## (10-10) hexagonal V2WB6 surface (P6/mmm), 9.0 Å thick film
r2SCAN meta-GGA results
work function: 5.29 eV

## (010) orthorhombic Hf4O surface (Fdd2), 13.9 Å thick film
r2SCAN meta-GGA results
work function: 3.42 eV

## (10-10) hexagonal Hf2AlB6 surface (P6/mmm), 9.2 Å thick film
HSE06 hybrid DFT results
work function: 4.31 eV

## (100) monoclinic VFe2Pt2 surface (C2/m), 8.9 Å thick film
r2SCAN meta-GGA results
remark: doubtful
work function: 4.31 eV

## (001) tetragonal Mg4VO5 surface (I4/m), 6.4 Å thick film
GGA-PBEsol results
remark: not the ground state
work function: 2.22 eV

## CaPtZn3, (110)-oriented film, ~10 Å thick ({112} of the parent tetragonal lattice), outermost Ca replaced by Ba
r2SCAN meta-GGA results
work function: 2.80 eV

## (100) orthorhombic Pt2GeSn surface (Pmmn), 11.9 Å thick film
r2SCAN meta-GGA results
work function: 4.70 eV

## (100) tetragonal ZrTi2In5 surface (I4/mmm), 8.5 Å thick film
r2SCAN meta-GGA results
work function: 4.26 eV

## (101) tetragonal Ti2Rh4Ni2B surface (I4/mmm), 13.2 Å thick film
GGA-PBEsol results
work function: 5.30 eV

## SrPtAs, (11-20)-oriented film, ≈11-Å-thick layer with the outermost Sr substituted by Na, indices in the ordered crystal's lattice basis
HSE06 hybrid DFT results
work function: 4.34 eV

## (100) orthorhombic ScRhSi3 surface (Cmmm), 5.9 Å thick film
HSE12s results
work function: 4.65 eV

## SrMgPd, (100)-oriented film, thickness ≈ 8 Å, Si substituted for the outermost Pd
HISS results
work function: 3.66 eV

## (110) tetragonal LaYInGa surface (P4mm), 10.4 Å thick film
optPBE-vdW results
work function: 3.40 eV

## (001) eta-AuSn4 surface (Ccce), 13.0 Å thick film
GGA-PBEsol results
work function: 4.24 eV

## (100) orthorhombic Co3Si surface (Pmmn), 4.0 Å thick film
HSE06 hybrid DFT results
remark: doubtful
work function: 4.43 eV

## monoclinic cobalt phosphorus trisulfide (CoPS3) (C2/m), atomically thin sheet, 1L nanosheet
r2SCAN+rVV10 results
work function: 4.74 eV

## (110) orthorhombic ZrIrGa2 surface (Cmcm), 7.7 Å thick film
HSE12s results
work function: 3.49 eV

## CuGa2Te4 (I-42m), (101) surface, 15.5 Å film
r2SCAN+D4+SOC results
work function: 5.30 eV

## Ti4SiC2S (P-6m2), (11-20) surface, 4.6 Å film
r2SCAN+D3(BJ)-ATM results
work function: 3.65 eV

## (10-11) rhombohedral ZrTa2Ir2Ga2 surface (R-3m), 11.1 Å thick film
HISS results
work function: 4.56 eV

## Ti8Ir2Ga (C2/m), (110) surface, 8.2 Å film
EV93 results
work function: 3.03 eV

## (110) tetragonal Ti2PdCu2 surface (P4/nmm), 6.7 Å thick film
r2SCAN meta-GGA results
work function: 4.45 eV

## (110) tetragonal RuIr surface (I4_1/amd), 6.7 Å thick film
MS-PBEl results
work function: 4.38 eV

## (0001) hexagonal AuAl surface (P6_3/mcm), 4.8 Å thick film
r2SCAN meta-GGA results
remark: doubtful
work function: 4.60 eV

## (100) tetragonal Hf2Ge surface (I4/mcm), 9.8 Å thick film
HSE06 hybrid DFT results
work function: 2.88 eV

## (101) tetragonal Nb4GaSb2 surface (I4/mcm), 6.7 Å thick film
HSE06 hybrid DFT results
work function: 4.05 eV

## ZrMoSe4, Bi-on-Se substitution (next to 2 Mo and 1 Zr) in a sheet, 1-in-24 replacement
DFT-LDA results
remark: doubtful: a missing or small moment may come from starting with too little spin, or none
work function: 5.93 eV

## BaFeSi3 (I4mm), (100) surface, 6.4 Å film
PBEsol+SOC results
work function: 3.34 eV

## (0001) rhombohedral Ti3Nb2Al2 surface (R-3m), 13.3 Å thick film
r2SCAN+rVV10 results
work function: 3.15 eV

## Ga2AsSb (P21), (100) surface, 11.4 Å film
v2-sregTM results
work function: 4.50 eV

## (10-10) hexagonal Ti2Co3Si surface (P6_3/mmc), 8.3 Å thick film
r2SCAN+rVV10 results
work function: 4.27 eV

## antimony triselenide (Sb2Se3), Bi-on-Se substitution (site 1 of 2) in a sheet, 1-in-18 replacement
HLE17 results
remark: doubtful: the result may have an error that comes from the set-up or the analysis
work function: 5.61 eV